(112̄0) hexagonal zinc telluride surface (space group P6₃mc), 4.3 Å slab; DFT-PBE; ionization potential 5.63 eV [measured: ZnTe (F-43m): ionisation energy 5.79 eV]